Simulation summary

RPBE ΔSCF on r2SCAN+rVV10 geometries gives a surface Al atom (bonded to 6 Al, and to Cl of the adsorbate; 0.3 Å above the adsorbate-free surface's top heavy atom) beside the adsorbed product of the step AlCl3 → AlCl2* + Cl* on bare Al(111) surface (coverage 0.91 per nm²) (remark: its lab check passed, but had no case like this; the product may have lower forms) a core-level Al 2p3/2 binding energy (from the Fermi level, calibrated to one measured line) of 73.03 eV and a core-level Al 2p3/2 binding-energy shift (relative to the substrate's own line) of 0.39 eV.

PBEsol ΔSCF on r2SCAN+rVV10 geometries predicts that a surface Al atom (bonded to 3 N, and to F of the adsorbate; 1.8 Å below the adsorbate-free surface's top heavy atom; one of 2 alike) beside intact adsorbed WF6 on AlN(0001) slab with three F adatoms per four first-layer Al atoms (coverage 1.00 per nm²) (remark: its lab check passed, but had no case like this; the slab has an unscreened polarization field; the slab's own field lowers the top's lines by roughly 0.55 eV against the substrate's; its calibration, in a metal, may not carry over; a bond of the surface opens) has a core-level Al 2p3/2 binding energy (from the vacuum level of the adsorbate-free surface, calibrated to one measured line) of 80.34 eV.

HSE06 ΔSCF on r2SCAN+rVV10 geometries predicts that a surface Al atom (bonded to 3 O, and to Cl of the adsorbate; 0.3 Å above the adsorbate-free surface's top heavy atom; one of 3 alike) beside intact adsorbed InCl3 on bare, unpassivated (0001) surface of the α polymorph of Al₂O₃ (coverage 0.73 per nm²) (remark: its lab check passed, but had no case like this; its calibration, in a metal, may not carry over) has a core-level Al 2p3/2 binding energy (from the vacuum level of the adsorbate-free surface, calibrated to one measured line) of 79.02 eV.